DFT results

At the HSE06 level, nickel on the boron site in cubic BN (boron nitride) (F-43m, #216) (charge -1, spin 1, about Cs symmetry, nucleus: B with 4 N at 1.49 to 1.59 Å, 2.56 Å from the atom with the most spin) (remark: in a test radical the isotropic part was over 25% off the all-electron value) shows a ¹¹B isotropic HFCC of 3.91 MHz and an axial part b of the boron-11 hyperfine tensor (where A∥ = a + 2b) of 1.31 MHz.
According to DD-PBE0 on HSE06 geometries, B on Ga's site next to a vacancy of As in zinc-blende GaAs (F-43m) (charge 0, spin 1/2, about Cs symmetry, nucleus: B with 3 As at 2.06 to 2.07 Å, part of the defect and with the most spin) (remark: this charge is never the stable one) has a ¹¹B isotropic HFCC of 103 MHz, an axial part b of the boron-11 hyperfine tensor (where A∥ = a + 2b) of 28.9 MHz, a C_Q(¹¹B) of 0.40 MHz and a net unpaired spin inside the atomic Voronoi polyhedron of 0.555 electrons.
According to PBEsol on HSE06 geometries, B on Ge's site next to S on Ge's site in diamond-cubic Ge (Fd-3m) (at the measured lattice, charge 0, spin 1/2, about Cs symmetry, nucleus: B with 1 S at 2.01 Å and 3 Ge at 2.13 to 2.18 Å, part of the defect, 4.16 Å from the atom with the most spin) has a ¹¹B isotropic HFCC of 5.07 MHz, an axial part b of the boron-11 hyperfine tensor (where A∥ = a + 2b) of 1.66 MHz, a C_Q(¹¹B) of 0.97 MHz and a net unpaired spin inside the atomic Voronoi polyhedron of 0.028 electrons.
At the HSE06 level, the complex formed by a silicon-on-nitrogen antisite and boron on the silicon site in beta-silicon nitride (charge +1, spin 1/2, on the N site with 3 Si at a mean 1.73 Å, about C1 symmetry, nucleus: B with 3 N at 1.51 to 1.55 Å and 1 Si at 2.17 Å, part of the defect, 2.17 Å from the atom with the most spin) (remark: in a test radical the isotropic part was over 25% off the all-electron value) shows a ¹¹B isotropic HFCC of -3.46 MHz and an axial part b of the boron-11 hyperfine tensor (where A∥ = a + 2b) of 10.5 MHz.
At the DD-PBE0 on HSE06 geometries level, the complex formed by nitrogen on the oxygen site and boron on the magnesium site in rock-salt magnesium oxide (charge -1, spin 1/2, about Cs symmetry, nucleus: B with 1 N at 1.42 Å, 1 O at 1.50 Å and 1 Mg at 2.38 Å, part of the defect and with the most spin) (remark: this charge is never the stable one) shows a ¹¹B isotropic HFCC of 784 MHz, an axial part b of the boron-11 hyperfine tensor (where A∥ = a + 2b) of 34.4 MHz, a C_Q(¹¹B) of 3.60 MHz and a net unpaired spin inside the atomic Voronoi polyhedron of 0.677 electrons.
According to r²SCAN on HSE06 geometries, the complex formed by germanium on the aluminum site and boron on the aluminum site in w-aluminum nitride (charge 0, spin 1/2, about C1 symmetry, nucleus: B with 4 N at 1.58 to 1.69 Å, part of the defect, 3.14 Å from the atom with the most spin) (remark: this charge is never the stable one; in a test radical the isotropic part was over 25% off the all-electron value) has a ¹¹B isotropic HFCC of 26.5 MHz and an axial part b of the boron-11 hyperfine tensor (where A∥ = a + 2b) of 2.91 MHz.
At the r²SCAN on HSE06 geometries level, the complex formed by beryllium on the gallium site and boron on the gallium site in wurtzite gallium nitride (P63mc, #186) (charge 0, spin 1/2, about Cs symmetry, nucleus: B with 4 N at 1.60 to 1.67 Å, part of the defect, 1.6 Å from the atom with the most spin) (remark: in a test radical the isotropic part was over 25% off the all-electron value) shows a ¹¹B isotropic HFCC of -25.2 MHz and an axial part b of the boron-11 hyperfine tensor (where A∥ = a + 2b) of 2.42 MHz.
According to HSE06, B on Si's site next to Se on Si's site in diamond cubic Si (Fd-3m) (charge 0, spin 1/2, about Cs symmetry, nucleus: B with 3 Si at 2.07 Å and 1 Se at 2.38 Å, part of the defect, 4.1 Å from the atom with the most spin) (remark: probably depends on the cell's size; in a test radical the isotropic part was over 25% off the all-electron value) has a ¹¹B isotropic HFCC of 7.26 MHz and an axial part b of the boron-11 hyperfine tensor (where A∥ = a + 2b) of 4.67 MHz.
According to r²SCAN on HSE06 geometries, the complex formed by beryllium on the silicon site and boron on the carbon site in 4H-silicon carbide (4H polytype, charge 0, spin 1/2, on the hexagonal site of Si and the quasi-cubic site of C, about Cs symmetry, nucleus: B with 3 Si at 1.93 to 1.96 Å, part of the defect and with the most spin) (remark: this charge is never the stable one; probably depends on the cell's size; in a test radical the isotropic part was over 25% off the all-electron value) has a ¹¹B isotropic HFCC of 9.12 MHz and an axial part b of the boron-11 hyperfine tensor (where A∥ = a + 2b) of 10.1 MHz.
According to DD-PBE0 on HSE06 geometries, the complex formed by an oxygen-on-nitrogen antisite and boron on the silicon site in orthorhombic Si2N2O (disilicon dinitride oxide) (Cmc21, #36) (charge +1, spin 1/2, about C1 symmetry, nucleus: B with 1 O at 1.35 Å and 2 N at 1.44 to 1.55 Å, part of the defect, 1.55 Å from the atom with the most spin) has a ¹¹B isotropic HFCC of -23.8 MHz, an axial part b of the boron-11 hyperfine tensor (where A∥ = a + 2b) of 2.93 MHz, a C_Q(¹¹B) of 3.52 MHz and a net unpaired spin inside the atomic Voronoi polyhedron of -0.011 electrons.